{"compound": "HfO2 (polar orthorhombic, No. 29) doped with V on 6.25% of cation sites and N on 3.12% of anion sites", "system": "stress-free, one quasi-random Hf30V2O62N2 cell", "method": "r²SCAN+rVV10", "mean static permittivity (at fixed strain)": 23.0, "static permittivity along the long axis a (at fixed strain)": 20.2, "static permittivity along b (at fixed strain)": 24.3, "static permittivity along the polar axis c (at fixed strain)": 24.7}
{"compound": "the gas-phase dissociation Mo(NtBu)2F2⁻ → Mo(NtBu)2F + F⁻", "method": "ωB97M-V//ωB97X-D3(BJ)", "remark": "not checked against measurements", "dissociation energy at 0 K [eV]": 3.33}
{"compound": "dried amorphous SiO2 surface with strained, exposed Si and a free OH density of 1.4 nm⁻²", "system": "Mg atom (in C5H5Mg; bonded to 5 C, and to O of the surface) of reacted MgCp2 (split into C5H5Mg (on O) and C5H5 (on Si)), coverage 0.69 per nm²", "method": "HSE06 ΔSCF on r²SCAN+rVV10 geometries", "remark": "not checked against measurements; one small patch, and a learned potential made the glass; the surface is metastable, as it has a lower form; other products may be lower", "core-level Mg 2p3/2 binding-energy shift (relative to Mg bonded to 10 C in gaseous MgCp2) [eV]": 0.52}
{"compound": "unimolecular decomposition of TeBr(NH2)(g) to Te(NH2)(g) and Br(g)", "method": "r²SCAN-D4//ωB97X-D3(BJ)", "remark": "not checked against measurements", "bond dissociation energy at 0 K [eV]": 2.33}
{"compound": "CsCl-type TlY", "space_group": "Pm-3m, No. 221", "system": "r2SCAN structure", "method": "PBEsol + Boltzmann transport with a constant mean free path", "remark": "the same calculation in r2SCAN missed its lab check", "apparent carrier density from the size of the mean Hall coefficient at 295 K [×10²² cm⁻³]": 2.14, "Hall mobility at 295 K per nm of mean free path [cm²/(V s)]": 1.57}
{"compound": "[Ge(C3H2O4)2(H2O)2] in water", "system": "octahedral, singlet, ligand bound by 4 carboxyl O; ligand, in any protonation state: malonate", "method": "B3LYP-D4/C-PCM with 12 explicit outer waters", "mean bond length from Ge to the ligand's carboxyl O [Å]": 1.887, "mean bond length from Ge to water [Å]": 1.913, "number of hydrogen bonds donated to the outer waters": 4, "number of hydrogen bonds accepted from the outer waters": 6}
{"compound": "tetragonal (P42/nmc) phase of Hf0.5Zr0.5O2 doped with La on 12.5% of cation sites, with 3.12% of the O sites vacant for charge compensation", "system": "clamped to the polar phase's (001) plane at +2% biaxial strain, in its own lowest orientation, one quasi-random Hf14Zr14La4O62 cell", "method": "DFT-LDA", "remark": "the same calculation in r2SCAN+rVV10 missed its lab check; the tetragonal cell is distorted, and is tetragonal only on average", "mean static permittivity (at fixed strain)": 31.6, "static permittivity normal to the film (at fixed strain, with its fourfold axis in the film's plane)": 33.6, "lowest principal static permittivity (at fixed strain)": 28.1, "middle principal static permittivity (at fixed strain)": 32.7, "highest principal static permittivity (at fixed strain)": 34.0}
{"compound": "the reaction SiCl3OH* → SiCl2OH* + Cl* on Si-terminated hexagonal MoSi2(10-11)", "method": "RPBE//rev-vdW-DF2", "energy of the transition state relative to the gas-phase reactant [eV]": 1.26}
{"compound": "a-In–Ga–Zn–O with cation ratio In:Ga:Zn = 5:1:6", "system": "In atom (bonded to 5 O; 3.97 Å from the defect) at an O vacancy holding one H (charge -1; as H on metal; the missing O was bonded to 1 In, 1 Ga and 2 Zn; nearest metals Zn at 1.9 Å, Ga at 1.9 Å, In at 2.2 Å, Zn at 2.3 Å and Zn at 3.4 Å)", "method": "LAK on r²SCAN geometries", "remark": "such values missed their lab check, which had only other elements; a learned potential made the glass; it may ionize in a larger cell; metals trap two of the electrons, and in HSE06 such forms are almost never as stable as charge +1; the sign means little, as η is near 1", "quadrupole coupling C_Q of ¹¹⁵In [MHz]": -141}
{"compound": "a-Si3N4 surface bearing 4.3 NH2 groups and 4.3 NH groups per nm²", "system": "(dimethylamino)dimethyl(octyl)silane adsorbed, 2.33 nm² cell", "method": "transition-state theory on HSE06-D3(BJ)//r²SCAN+rVV10", "remark": "not checked against measurements; one patch of a glass that a learned potential made; the slab has a lower form", "Arrhenius activation energy of molecular desorption (250 °C) [eV]": 1.13, "log10 of the rate constant of molecular desorption in s⁻¹ (150 °C)": 6.6, "log10 of the rate constant of molecular desorption in s⁻¹ (250 °C)": 9.2, "log10 of the rate constant of molecular desorption in s⁻¹ (350 °C)": 11.0, "log10 of the rate constant of molecular desorption in s⁻¹ (450 °C)": 12.2}
{"compound": "GaAs", "system": "gallium-site lead (PbGa), charge +1, no free-carrier scattering, 1e20 defects/cm³", "method": "PBEsol (partly with r²SCAN force constants) + T-matrix and Boltzmann transport", "remark": "the same calculation in r2SCAN missed its lab check on dopants that give free carriers; the defect's scattering is probably a little low; from a small supercell, whose images affect the defect strongly", "reduction of the lattice thermal conductivity at 300 K [%]": 42, "added thermal resistivity at 300 K [m K/kW]": 20}
{"compound": "SrTiO3 (perovskite, 4 f.u. cell, 3 Ba in place of Sr)", "system": "lowest arrangement found, (001) film at -1% biaxial strain, space group Pm, pseudocubic axes a ≤ b, single domain at 0 K and fixed strain", "method": "r²SCAN+rVV10 with PBEsol's Born charges and ε∞", "remark": "this method missed its lab check; functionals give different space groups; for one orientation of the dopants; the cell is polar, so this may be a frozen ferroelectric's response; r2SCAN+rVV10 missed a lab check of how strain shifts anatase's soft mode; omits the quantum motion that keeps real SrTiO3 non-polar", "polarization induced by 1 MV/cm (normal to the film, in the softer sense) [μC/cm²]": 3.23, "energy density stored at 1 MV/cm (normal to the film, in the softer sense) [J/cm³]": 1.63}
{"compound": "benzotriazole adsorbed on TiN(111), with a full layer of O in the places of the next N", "system": "coverage 1.08 per nm², intact", "method": "rev-vdW-DF2", "remark": "not checked against measurements; an idealized termination; a bond of the surface opens", "adsorption energy (negative if bound) [eV]": -0.75}
{"compound": "otherwise H-covered Ge(110)", "system": "band of the symmetric Si-H stretch of SiH3 bonded to Ge (one mode per cell) at the reacting site before the step SiH3* → SiH* + H2(g) (at two bonded surface atoms (Ge-SiH3 and Ge-H)), 1.4 nm² cell", "method": "DFT (PBEsol)", "harmonic wavenumber [cm-1]": 2124}
{"compound": "asymmetric (1 -2 4)/(-1 0 1) GB (θ = 78°) in TiSi with the FeB structure", "method": "r2SCAN meta-GGA", "remark": "a lower structure may exist", "radius of the largest interstitial hole, to the nearest nucleus [Å]": 2.19}
{"compound": "reaction Ni(tmeda)(C2H5)Cl* → Ni(tmeda)Cl* + C2H5* on Al/Ni-terminated NiAl(110)", "system": "tmeda: tetramethylethylenediamine", "method": "r²SCAN+rVV10//rev-vdW-DF2", "remark": "this method puts whole depositions too far uphill", "reaction energy (each species adsorbed separately) [eV]": -0.72}
{"compound": "Cl atom transfer from adsorbed RuCl2(CO) to the Al-terminated RuAl(100) surface, leaving RuCl(CO)*", "method": "RPBE//rev-vdW-DF2", "remark": "this method puts whole depositions too far uphill", "reaction energy (each species adsorbed separately) [eV]": -0.50}
{"compound": "clean Ru(0001) surface", "system": "tricarbonyl(trimethylenemethane)ruthenium adsorbed, 1.01 nm² cell", "method": "r²SCAN+rVV10", "remark": "the adsorbed molecule has a nearly broken bond", "molecular adsorption energy (negative if bound) [eV]": -4.17}
{"compound": "a-In–Ga–Zn–O with cation ratio In:Ga:Zn = 3:1:2", "system": "O atom (bonded to 2 In and 2 Ga; to 3 In and 1 Ga without the defect; 2.94 Å from the defect) at interstitial H (charge -1; as a hydroxyl; nearest metals Zn at 2.2 Å, In at 2.4 Å, In at 2.6 Å, In at 2.7 Å and Ga at 3.0 Å)", "method": "r2SCAN meta-GGA", "remark": "not checked against measurements; a learned potential made the glass; metals trap two of the electrons, and in HSE06 such forms are almost never as stable as charge +1; without the cell's charged background, about 0.2 eV higher per unit of positive charge; with the core hole its sign may differ", "initial-state O 1s binding-energy shift (relative to its element's mean in the defect-free film) [eV]": 0.07, "initial-state O 1s binding-energy shift (relative to the same atom without the defect) [eV]": -0.13}
{"compound": "N on O's site in amorphous Ga2O3", "system": "at an O site originally bonded to Ga at 1.83 Å, Ga at 1.90 Å, Ga at 1.93 Å", "method": "DD-PBE0", "remark": "a learned potential made the glass; not checked against measurements, and a related check on crystals missed; one site in one model", "reaction energy of filling the O vacancy (negative if favourable) (from ½N2, charge 0 when empty and -1 when filled, Fermi level at the conduction band minimum) [eV]": -1.57, "reaction energy of filling the O vacancy (negative if favourable) (from ½N2, charge +2 when empty and -1 when filled, Fermi level at the conduction band minimum) [eV]": -4.64}
{"compound": "OH* on rutile TiO2(110) fluorinated with 5.2 on-top and 5.2 bridging F per nm²", "system": "coverage 0.87 per nm², intact", "method": "r²SCAN+rVV10", "remark": "a self-trapped state could be lower; the gap nearly closes, so it's sensitive to the cell and method; the surface is metastable, as it has a lower form; a bond of the surface opens", "deformation energy of the surface [eV]": 3.51, "deformation energy of the adsorbate [eV]": 0.00, "interaction energy of the deformed adsorbate and surface [eV]": -4.73, "nonlocal dispersion term of the adsorption energy [eV]": 0.02, "zero-point energy change on adsorption [eV]": 0.14, "highest harmonic wavenumber of the adsorbate [cm-1]": 3720}
{"compound": "Cu2O(100) with a bridging OH density of 5.6 nm⁻², as a model of the native oxide on Cu", "system": "reaction [C2H5O]* + Hf(NMe2)4 → NMe2* + [C2H5O]Hf(NMe2)3 (Hf(NMe2)4 = tetrakis(dimethylamido)hafnium) at a full inhibitor layer of ethanol (bound by EtOH + OH* → C2H5O* + H2O; 5.6 per nm²), 1.43 nm² cell", "method": "HSE06-D3(BJ)//r²SCAN+rVV10", "remark": "not checked against measurements; a higher saddle may lie on the way; from a constrained structure, not a true saddle", "transition-state energy (relative to the separated reactants) [eV]": 1.76, "activation barrier (from the adsorbed state) [eV]": 2.40}
{"compound": "clean Co(0001) surface", "system": "surface Co atom (bonded to H and 9 Co; level with the adsorbate-free surface's top heavy atom; one of 3 alike) beside reacted SiH2I2 (split into SiH (on Co), H (on Co) and 2 × I (on Co)), coverage 1.19 per nm²", "method": "PBEsol ΔSCF on r²SCAN+rVV10 geometries", "remark": "its lab check passed, but had no case like this; other products may be lower; about the mean of a spin-split line", "core-level Co 2p3/2 binding-energy shift (relative to the substrate's own line) [eV]": -0.18}
{"compound": "the gas-phase ion-pair formation e⁻ + Al(OH)3 → Al(OH)2⁺ + OH⁻ + e⁻", "method": "PBE0-D3(BJ)//ωB97X-D3(BJ)", "remark": "not checked against measurements; a structure keeps a stray imaginary mode", "thermochemical threshold energy at 0 K [eV]": 11.07}
{"compound": "silicon atom replacing molybdenum in a free-standing 2H-MoTe2 monolayer", "method": "dielectric-dependent range-separated hybrid r²SCAN", "remark": "a charge is only barely stable", "highest stable charge [e]": 1, "lowest stable charge [e]": -2}
{"compound": "solid Sn2(NEt2)2(Me)4Cl2", "system": "molecular crystal, space group C2/c, 4 formula units per primitive cell", "method": "rev-vdW-DF2", "mean Sn-Cl bond length [Å]": 2.580, "mean Sn-C bond length [Å]": 2.156, "mean Sn-N bond length [Å]": 2.300, "shortest intermolecular Cl-H contact [Å]": 2.71, "shortest intermolecular H-H contact [Å]": 2.15, "shortest intermolecular C-H contact [Å]": 2.85}
{"compound": "gaseous OsO2F2⁻", "system": "anion of: difluorodioxoosmium", "method": "ωB97M-V//ωB97X-D3(BJ)", "ground-state spin multiplicity": 2}
{"compound": "wurtzite AlN with Sr on 12.5% of the cation sites and Sn on 12.5% of the cation sites", "system": "stress-free, one quasi-random Al36Sr6Sn6N48 cell", "method": "r²SCAN+rVV10", "effective coordination number of Al": 3.9, "mean bond length of Al [Å]": 1.908, "effective coordination number of Sn": 4.0, "mean bond length of Sn [Å]": 2.073, "effective coordination number of Sr": 4.1, "mean bond length of Sr [Å]": 2.388}
{"compound": "P21/c Hf0.5Zr0.5O2 co-doped with 3.12% La and 3.12% Y on the cation sublattice, charge-compensated by vacancies on 1.56% of O sites", "system": "stress-free, one quasi-random Hf15Zr15LaYO63 cell", "method": "r²SCAN+rVV10", "effective coordination number of Y": 6.8, "mean bond length of Y [Å]": 2.255, "effective coordination number of O": 3.4, "mean bond length of O [Å]": 2.139}
{"compound": "free pair of neutral vanadium and xenon atoms", "system": "lowest electronic state found, relative to the separate atoms", "method": "scalar-relativistic CCSD(T)", "remark": "not checked against measurements", "interaction energy (1.5 Å apart) [eV]": 27.27, "interaction energy (1.6 Å apart) [eV]": 19.02, "interaction energy (1.8 Å apart) [eV]": 9.225, "interaction energy (2 Å apart) [eV]": 4.419, "interaction energy (2.2 Å apart) [eV]": 2.117, "interaction energy (2.4 Å apart) [eV]": 1.063}
{"compound": "alpha-Al2O3", "space_group": "R-3c, No. 167", "system": "aluminum-site rhodium (RhAl), in its lowest form at each charge", "method": "r2SCAN meta-GGA", "remark": "the supercell may bias an open shell's anisotropy; not checked against measurements", "slope of the formation energy with tensile biaxial strain in the (001) plane (charge +1, Fermi level at the valence band top) [meV/%]": -66, "slope of the formation energy with tensile strain under uniaxial stress along [100] (charge +1, Fermi level at the valence band top) [meV/%]": -23}
{"compound": "the gas-phase dissociative electron attachment e⁻ + TaMeCl2 → TaMeCl⁻ + Cl", "method": "r²SCAN-D4//ωB97X-D3(BJ)", "remark": "not checked against measurements; a ground state's spin is unsure", "thermochemical threshold energy at 0 K [eV]": 4.29}